DFT-PBE run on GeSSe, neutral vacancy on the S sublattice in a sheet, 36-atom supercell (remark: doubtful) finished: net magnetic moment of the simulation cell (spin only) = 0.399 μ_B, maximum spin magnetic moment on a single atom = 0.008 μ_B
PBE+D3(BJ) run on ordered Sn0.25Ge0.5625Si0.1875 (space group P3m1), In substituting for Sn (site 1 of 4), In doping level: 25% (remark: doubtful) finished: net magnetic moment of the simulation cell (spin only) = 0.347 μ_B, maximum spin magnetic moment on a single atom = 0.083 μ_B
DFT-PBE run on β-Ge3N4 (space group P6_3/m), neutral vacancy on the Ge sublattice, 28-atom supercell finished: net magnetic moment of the simulation cell (spin only) = 4 μ_B, maximum spin magnetic moment on a single atom = 0.718 μ_B
DFT (LDA) run on Tl2O, N substituting for O in a sheet, N doping level: 25% (remark: doubtful: the moment doesn't fit the electron count, so bands are partly filled on this k-mesh) finished: net magnetic moment of the simulation cell (spin only) = 0.600 μ_B, maximum spin magnetic moment on a single atom = 0.373 μ_B
PBE+D3(BJ) run on Al2PAs (space group P-4m2), neutral Al vacancy, 32-atom cell (remark: doubtful: the moment doesn't fit the electron count, so bands are partly filled on this k-mesh) finished: net magnetic moment of the simulation cell (spin only) = 1.667 μ_B, maximum spin magnetic moment on a single atom = 0.161 μ_B
DFT-PBEsol run on ordered MgTe0.5Se0.5 (space group P-4m2), Br substituting for Te, 1 of 8 replaced (remark: doubtful) finished: net magnetic moment of the simulation cell (spin only) = 0.497 μ_B, maximum spin magnetic moment on a single atom = 0.010 μ_B
TPSS run on beta-MoSi2 (space group P6222), V substituting for Mo, 16.7% V (remark: doubtful) finished: net magnetic moment of the simulation cell (spin only) = 0.363 μ_B, maximum spin magnetic moment on a single atom = 0.182 μ_B
optB88-vdW run on AlN, neutral N vacancy in a sheet, 32-atom cell finished: net magnetic moment of the simulation cell (spin only) = 1 μ_B, maximum spin magnetic moment on a single atom = 0.280 μ_B
DFT-PBEsol run on WO3 (space group Pm-3m), neutral vacancy on the W sublattice, 32-atom supercell finished: net magnetic moment of the simulation cell (spin only) = 6 μ_B, maximum spin magnetic moment on a single atom = 0.798 μ_B
DFT-PBEsol run on Sr2NI (space group R-3m), S substituting for N, 1 of 7 replaced (remark: doubtful) finished: net magnetic moment of the simulation cell (spin only) = 0.379 μ_B, maximum spin magnetic moment on a single atom = 0.010 μ_B
DFT-PBEsol run on Ga5AlAs6 (space group R3), O substituting for As (site 4 of 4), 1 in 12 (remark: doubtful: the moment doesn't fit the electron count, so bands are partly filled on this k-mesh) finished: net magnetic moment of the simulation cell (spin only) = 0.761 μ_B, maximum spin magnetic moment on a single atom = 0.144 μ_B
WC run on ilmenite-type LiNbO3, neutral Nb on the Li site, 40-atom supercell finished: net magnetic moment of the simulation cell (spin only) = 1.97 μ_B, maximum spin magnetic moment on a single atom = 0.636 μ_B
DFT-PBE run on Si2GeO6 (space group C2), neutral F interstitial, 36-atom supercell finished: net magnetic moment of the simulation cell (spin only) = 1 μ_B, maximum spin magnetic moment on a single atom = 0.421 μ_B
DFT-HSE06 run on ordered In0.5Ga0.5Sb (space group P3m1), Ti substituting for In, 1 of 9 replaced finished: net magnetic moment of the simulation cell (spin only) = 1 μ_B, maximum spin magnetic moment on a single atom = 0.083 μ_B
DFT-PBE run on Y3SiF5 (space group P-62m), neutral vacancy on the Y sublattice, 27-atom supercell (remark: doubtful) finished: net magnetic moment of the simulation cell (spin only) = 1 μ_B
DFT (LDA) run on ordered W0.5Mo0.5SSe (space group P-6m2), Sb substituting for W, 1 of 4 replaced (remark: doubtful) finished: net magnetic moment of the simulation cell (spin only) = 0.010 μ_B, maximum spin magnetic moment on a single atom = 0.002 μ_B
DFT-r2SCAN run on InGa3Al2N6 (space group Pm), neutral vacancy on the N sublattice (site 4 of 6), 24-atom supercell (remark: doubtful: the moment doesn't fit the electron count, so bands are partly filled on this k-mesh) finished: net magnetic moment of the simulation cell (spin only) = 0.531 μ_B, maximum spin magnetic moment on a single atom = 0.097 μ_B
DFT-PBEsol run on GeSi2N4 (space group Pm), In substituting for Ge (site 2 of 2), 1 of 4 replaced (remark: doubtful: the moment doesn't fit the electron count, so bands are partly filled on this k-mesh) finished: net magnetic moment of the simulation cell (spin only) = 0.664 μ_B, maximum spin magnetic moment on a single atom = 0.157 μ_B
RPBE run on PbSb2O6-type SrSb2O6 (space group P-31m), neutral vacancy on the Sb sublattice, 27-atom supercell finished: net magnetic moment of the simulation cell (spin only) = 5 μ_B, maximum spin magnetic moment on a single atom = 0.722 μ_B
DFT-PBEsol run on double perovskite Ba2ZnMoO6, N substituting for O, 1 of 24 replaced (remark: doubtful) finished: net magnetic moment of the simulation cell (spin only) = 0.965 μ_B
DFT-r2SCAN run on HfTi2VO8 (space group Cmmm), neutral vacancy on the Ti sublattice, 24-atom supercell finished: net magnetic moment of the simulation cell (spin only) = 0.929 μ_B, maximum spin magnetic moment on a single atom = 0.201 μ_B
r2SCAN+rVV10 run on MnBr2 (space group C2/m), Ag substituting for Mn, 1 of 12 replaced (remark: doubtful: the moment doesn't fit the electron count, so bands are partly filled on this k-mesh) finished: net magnetic moment of the simulation cell (spin only) = 5.235 μ_B, maximum spin magnetic moment on a single atom = 4.472 μ_B
LDA+U run on HfZr2TiO8 (space group Pm), N substituting for O (site 6 of 8), 1 in 16 (remark: doubtful) finished: net magnetic moment of the simulation cell (spin only) = 1 μ_B, maximum spin magnetic moment on a single atom = 0.721 μ_B
DFT-PBEsol run on SnSiO4 (space group Cmmm), N substituting for O (4-fold site), 3.12% N finished: net magnetic moment of the simulation cell (spin only) = 1 μ_B, maximum spin magnetic moment on a single atom = 0.608 μ_B